{"compound": "La4NS3", "space_group": "Cmmm", "method": "r2SCAN", "mean net atomic charge of La from Bader analysis [e]": 1.61, "mean net atomic charge of N from Bader analysis [e]": -1.89, "mean net atomic charge of S from Bader analysis [e]": -1.51}
{"compound": "Y3CoSn3 intermetallic", "space_group": "C2/m", "method": "r2SCAN", "mean net atomic charge of Y from Bader analysis [e]": 1.56, "mean net atomic charge of Co from Bader analysis [e]": -0.69, "mean net atomic charge of Sn from Bader analysis [e]": -1.33}
{"compound": "AgCNH2S2", "space_group": "I-42d", "method": "r2SCAN", "mean net atomic charge of Ag from Bader analysis [e]": 0.46, "mean net atomic charge of C from Bader analysis [e]": 0.27, "mean net atomic charge of N from Bader analysis [e]": -1.29, "mean net atomic charge of H from Bader analysis [e]": 0.47, "mean net atomic charge of S from Bader analysis [e]": -0.18}
{"compound": "calcium gold bismuth oxide Ca4AuBiO", "space_group": "I4mm", "method": "r2SCAN+rVV10", "mean net atomic charge of Ca from Bader analysis [e]": 1.39, "mean net atomic charge of Au from Bader analysis [e]": -2.00, "mean net atomic charge of Bi from Bader analysis [e]": -2.04, "mean net atomic charge of O from Bader analysis [e]": -1.54}
{"compound": "GeBr2", "space_group": "Cmce", "method": "r2SCAN+rVV10", "mean net atomic charge of Ge from Bader analysis [e]": 0.99, "mean net atomic charge of Br from Bader analysis [e]": -0.50}
{"compound": "strontium magnesium tungsten nitride Sr2MgWN4", "space_group": "Pmmn", "method": "r2SCAN", "mean net atomic charge of Sr from Bader analysis [e]": 1.51, "mean net atomic charge of Mg from Bader analysis [e]": 1.69, "mean net atomic charge of W from Bader analysis [e]": 2.33, "mean net atomic charge of N from Bader analysis [e]": -1.76}
{"compound": "Rb4SnGeSe6", "space_group": "P1", "method": "r2SCAN+rVV10", "mean net atomic charge of Rb from Bader analysis [e]": 0.82, "mean net atomic charge of Sn from Bader analysis [e]": 1.25, "mean net atomic charge of Ge from Bader analysis [e]": 1.03, "mean net atomic charge of Se from Bader analysis [e]": -0.92}
{"compound": "Ta4AlSiC2", "space_group": "P-6m2", "method": "r2SCAN", "mean net atomic charge of Ta from Bader analysis [e]": 1.25, "mean net atomic charge of Al from Bader analysis [e]": -0.12, "mean net atomic charge of Si from Bader analysis [e]": -0.93, "mean net atomic charge of C from Bader analysis [e]": -1.97}
{"compound": "lanthanum copper silicide LaCu9Si4", "space_group": "I4/mcm", "method": "r2SCAN", "mean net atomic charge of La from Bader analysis [e]": 1.59, "mean net atomic charge of Cu from Bader analysis [e]": -0.14, "mean net atomic charge of Si from Bader analysis [e]": -0.09}
{"compound": "strontium rhodium arsenide Sr2Rh5As4", "space_group": "Fmmm", "method": "r2SCAN", "mean net atomic charge of Sr from Bader analysis [e]": 1.44, "mean net atomic charge of Rh from Bader analysis [e]": -0.40, "mean net atomic charge of As from Bader analysis [e]": -0.22}
{"compound": "V8Al7 intermetallic", "space_group": "P42/mnm", "method": "r2SCAN", "mean net atomic charge of V from Bader analysis [e]": 0.19, "mean net atomic charge of Al from Bader analysis [e]": -0.22}
{"compound": "francium lithium manganese selenide FrLiMnSe2", "space_group": "I-4m2", "method": "r2SCAN+rVV10", "mean net atomic charge of Fr from Bader analysis [e]": 0.79, "mean net atomic charge of Li from Bader analysis [e]": 0.87, "mean net atomic charge of Mn from Bader analysis [e]": 1.03, "mean net atomic charge of Se from Bader analysis [e]": -1.35}
{"compound": "Ca3LaIr2", "space_group": "C2/m", "method": "r2SCAN", "mean net atomic charge of Ca from Bader analysis [e]": 1.13, "mean net atomic charge of La from Bader analysis [e]": 1.27, "mean net atomic charge of Ir from Bader analysis [e]": -2.34}
{"compound": "Zr6AgC4", "space_group": "Cmcm", "method": "r2SCAN", "mean net atomic charge of Zr from Bader analysis [e]": 1.71, "mean net atomic charge of Ag from Bader analysis [e]": -1.78, "mean net atomic charge of C from Bader analysis [e]": -2.12}
{"compound": "calcium cadmium nitride Ca7Cd3N2", "space_group": "Cmmm", "method": "r2SCAN", "mean net atomic charge of Ca from Bader analysis [e]": 1.33, "mean net atomic charge of Cd from Bader analysis [e]": -1.70, "mean net atomic charge of N from Bader analysis [e]": -2.09}
{"compound": "Ba2La3Sn4 intermetallic", "space_group": "P21/c", "method": "r2SCAN", "mean net atomic charge of Ba from Bader analysis [e]": 1.20, "mean net atomic charge of La from Bader analysis [e]": 1.33, "mean net atomic charge of Sn from Bader analysis [e]": -1.60}
{"compound": "Cu3Ir4O12", "space_group": "Im-3", "method": "r2SCAN+U", "mean net atomic charge of Cu from Bader analysis [e]": 1.20, "mean net atomic charge of Ir from Bader analysis [e]": 1.97, "mean net atomic charge of O from Bader analysis [e]": -0.96}
{"compound": "copper nickel indium sulfide Cu2NiInS4", "space_group": "I-42m", "method": "r2SCAN", "mean net atomic charge of Cu from Bader analysis [e]": 0.59, "mean net atomic charge of Ni from Bader analysis [e]": 0.74, "mean net atomic charge of In from Bader analysis [e]": 1.31, "mean net atomic charge of S from Bader analysis [e]": -0.81}
{"compound": "potassium zinc uranium telluride KZnUTe3", "space_group": "P21/m", "method": "r2SCAN+rVV10", "mean net atomic charge of K from Bader analysis [e]": 0.81, "mean net atomic charge of Zn from Bader analysis [e]": 0.54, "mean net atomic charge of U from Bader analysis [e]": 1.68, "mean net atomic charge of Te from Bader analysis [e]": -1.01}
{"compound": "RbNaTl4 intermetallic", "space_group": "P6/mmm", "method": "r2SCAN", "mean net atomic charge of Rb from Bader analysis [e]": 0.74, "mean net atomic charge of Na from Bader analysis [e]": 0.81, "mean net atomic charge of Tl from Bader analysis [e]": -0.39}
{"compound": "iron palladium bromide FePdBr7", "space_group": "Pc", "method": "r2SCAN+U+rVV10", "mean net atomic charge of Fe from Bader analysis [e]": 1.40, "mean net atomic charge of Pd from Bader analysis [e]": 0.67, "mean net atomic charge of Br from Bader analysis [e]": -0.30}
{"compound": "La2Pt4In5 intermetallic", "space_group": "Fmmm", "method": "r2SCAN", "mean net atomic charge of La from Bader analysis [e]": 1.63, "mean net atomic charge of Pt from Bader analysis [e]": -1.18, "mean net atomic charge of In from Bader analysis [e]": 0.29}
{"compound": "strontium platinum tin silicide Sr2Pt4Sn3Si", "space_group": "P-4m2", "method": "r2SCAN", "mean net atomic charge of Sr from Bader analysis [e]": 1.44, "mean net atomic charge of Pt from Bader analysis [e]": -1.25, "mean net atomic charge of Sn from Bader analysis [e]": 0.58, "mean net atomic charge of Si from Bader analysis [e]": 0.41}
{"compound": "C18H15ClO4", "space_group": "P21", "method": "r2SCAN+rVV10", "mean net atomic charge of C from Bader analysis [e]": 0.21, "mean net atomic charge of H from Bader analysis [e]": 0.08, "mean net atomic charge of O from Bader analysis [e]": -1.18, "mean net atomic charge of Cl from Bader analysis [e]": -0.24}
{"compound": "GeVO(PO4)", "space_group": "P-1", "method": "r2SCAN+U", "mean net atomic charge of Ge from Bader analysis [e]": 1.38, "mean net atomic charge of V from Bader analysis [e]": 2.03, "mean net atomic charge of P from Bader analysis [e]": 3.89, "mean net atomic charge of O from Bader analysis [e]": -1.46}
{"compound": "Ba3Sc2O5Se", "space_group": "P4/mmm", "method": "r2SCAN", "mean net atomic charge of Ba from Bader analysis [e]": 1.49, "mean net atomic charge of Sc from Bader analysis [e]": 2.03, "mean net atomic charge of O from Bader analysis [e]": -1.42, "mean net atomic charge of Se from Bader analysis [e]": -1.43}
{"compound": "YNi8Si3", "space_group": "C2/c", "method": "r2SCAN", "mean net atomic charge of Y from Bader analysis [e]": 1.80, "mean net atomic charge of Ni from Bader analysis [e]": -0.33, "mean net atomic charge of Si from Bader analysis [e]": 0.28}
{"compound": "lithium scandium indium bromide LiScIn2Br6", "space_group": "P21/c", "method": "r2SCAN+rVV10", "mean net atomic charge of Li from Bader analysis [e]": 0.91, "mean net atomic charge of Sc from Bader analysis [e]": 1.92, "mean net atomic charge of In from Bader analysis [e]": 0.77, "mean net atomic charge of Br from Bader analysis [e]": -0.73}
{"compound": "gallium hafnium selenide GaHf4Se8", "space_group": "R-3m", "method": "r2SCAN+rVV10", "mean net atomic charge of Ga from Bader analysis [e]": 0.70, "mean net atomic charge of Hf from Bader analysis [e]": 2.01, "mean net atomic charge of Se from Bader analysis [e]": -1.09}
{"compound": "potassium sodium lead bromide KNaPb2Br6", "space_group": "R3", "method": "r2SCAN+rVV10", "mean net atomic charge of K from Bader analysis [e]": 0.84, "mean net atomic charge of Na from Bader analysis [e]": 0.88, "mean net atomic charge of Pb from Bader analysis [e]": 1.21, "mean net atomic charge of Br from Bader analysis [e]": -0.69}
{"compound": "C14H13AgBF4N5", "space_group": "P-1", "method": "r2SCAN+rVV10", "mean net atomic charge of Ag from Bader analysis [e]": 0.61, "mean net atomic charge of B from Bader analysis [e]": 2.51, "mean net atomic charge of C from Bader analysis [e]": 0.32, "mean net atomic charge of N from Bader analysis [e]": -1.13, "mean net atomic charge of H from Bader analysis [e]": 0.12, "mean net atomic charge of F from Bader analysis [e]": -0.87}
{"compound": "nickel sulfide Ni3S", "space_group": "C2", "method": "r2SCAN", "mean net atomic charge of Ni from Bader analysis [e]": 0.23, "mean net atomic charge of S from Bader analysis [e]": -0.70}